1. CuAsTe$_{3}$ [Cmc2$_{1}$], for T = 300 K: r²SCAN+rVV10 lattice thermal conductivity (a) 1.4 W/(m K), lattice thermal conductivity (b) 0.55 W/(m K), lattice thermal conductivity (c) 0.62 W/(m K)
2. beta-osmium tetraphosphide [P$\bar{1}$], for T = 300 K: DFT-r2SCAN lattice thermal conductivity (a) 27 W/(m K), lattice thermal conductivity (b) 28 W/(m K), lattice thermal conductivity (c) 27 W/(m K)
3. Sr$_{2}$Cu$_{2}$ZrS$_{5}$ [C2/m], for T = 300 K: DFT-r2SCAN lattice thermal conductivity 1.9 W/(m K), isotopically pure lattice thermal conductivity 1.9 W/(m K), lattice thermal conductivity in 100 nm grains 1.5 W/(m K), lattice thermal diffusivity 1.0 mm²/s, isochoric heat capacity 1.86 MJ/(m³ K), heat capacity weighted anharmonic linewidth percent of frequency 4.1
4. SrZnOS [Cmc21], at 300 K: DFT-r2SCAN lattice thermal conductivity (a) 5.5 W/(m K), lattice thermal conductivity (b) 4.2 W/(m K), lattice thermal conductivity (c) 6.1 W/(m K)
5. Sr$_{2}$LuRuO$_{6}$ [P2$_{1}$/c], for T = 600 K: DFT-r2SCAN lattice thermal conductivity (a) 1.9 W/(m K), lattice thermal conductivity (b) 1.8 W/(m K), lattice thermal conductivity (c) 1.9 W/(m K)
6. Na$_{3}$AlP$_{2}$ [Ibam], for T = 300 K: DFT-r2SCAN lattice thermal conductivity 1.5 W/(m K), isotopically pure lattice thermal conductivity 1.5 W/(m K), lattice thermal conductivity in 100 nm grains 1.3 W/(m K), lattice thermal diffusivity 0.91 mm²/s, isochoric heat capacity 1.70 MJ/(m³ K), heat capacity weighted anharmonic linewidth percent of frequency 4.9
7. MnIn$_{2}$F$_{6}$ [P$\bar{1}$], for T = 300 K: r²SCAN+U lattice thermal conductivity (a) 1.5 W/(m K), lattice thermal conductivity (b) 1.9 W/(m K), lattice thermal conductivity (c) 2.0 W/(m K)
8. LiVP$_{2}$O$_{7}$ (lithium vanadium pyrophosphate) [P2$_{1}$], for T = 600 K: r²SCAN+U lattice thermal conductivity 2.7 W/(m K), isotopically pure lattice thermal conductivity 2.7 W/(m K), lattice thermal conductivity in 100 nm grains 2.2 W/(m K), lattice thermal diffusivity 0.91 mm²/s, isochoric heat capacity 3.00 MJ/(m³ K), heat capacity weighted anharmonic linewidth percent of frequency 3.8
9. Gd$_{4}$Hf$_{3}$O$_{12}$ [P$\bar{1}$], for T = 600 K: DFT-r2SCAN lattice thermal conductivity 3.5 W/(m K), isotopically pure lattice thermal conductivity 3.5 W/(m K), lattice thermal conductivity in 100 nm grains 2.7 W/(m K), lattice thermal diffusivity 1.2 mm²/s, isochoric heat capacity 2.87 MJ/(m³ K), heat capacity weighted anharmonic linewidth percent of frequency 4.3
10. Sr$_{5}$Sb$_{3}$F [I4/mcm], for T = 300 K: r²SCAN+rVV10 lattice thermal conductivity (a) 0.94 W/(m K), lattice thermal conductivity (b) 0.94 W/(m K), lattice thermal conductivity (c) 0.91 W/(m K)
11. Ba$_{2}$CoNbO$_{6}$ [I4/mmm], for T = 600 K: r²SCAN+U lattice thermal conductivity (a) 2.3 W/(m K), lattice thermal conductivity (b) 2.3 W/(m K), lattice thermal conductivity (c) 3.5 W/(m K)
12. BiGaRuO6 [P42nm], at 300 K: DFT-r2SCAN lattice thermal conductivity 10 W/(m K), isotopically pure lattice thermal conductivity 10 W/(m K), lattice thermal conductivity in 100 nm grains 6.3 W/(m K), lattice thermal diffusivity 3.7 mm²/s, isochoric heat capacity 2.75 MJ/(m³ K), heat capacity weighted anharmonic linewidth percent of frequency 1.5
13. BaLa$_{2}$Cr$_{2}$O$_{7}$ [I4/mmm], for T = 300 K: r²SCAN+U lattice thermal conductivity 7.2 W/(m K), isotopically pure lattice thermal conductivity 7.2 W/(m K), lattice thermal conductivity in 100 nm grains 4.2 W/(m K), lattice thermal diffusivity 2.8 mm²/s, isochoric heat capacity 2.56 MJ/(m³ K), heat capacity weighted anharmonic linewidth percent of frequency 2.0
14. IrWO6 [P21/c], at 300 K: DFT-r2SCAN (remark: metallic, and in good metals electrons carry most of the heat; the lattice part leaves out scattering by electrons, so may be too high) lattice thermal conductivity (a) 13 W/(m K), lattice thermal conductivity (b) 14 W/(m K), lattice thermal conductivity (c) 15 W/(m K)
15. Cu$_{2}$GaAlSe$_{4}$ [I$\bar{4}$2m], for T = 300 K: DFT-r2SCAN lattice thermal conductivity (a) 7.5 W/(m K), lattice thermal conductivity (b) 7.5 W/(m K), lattice thermal conductivity (c) 5.9 W/(m K)
16. Mg$_{2}$(BO$_{3}$)F [Pnma], for T = 300 K: DFT-r2SCAN lattice thermal conductivity (a) 8.4 W/(m K), lattice thermal conductivity (b) 13 W/(m K), lattice thermal conductivity (c) 7.4 W/(m K)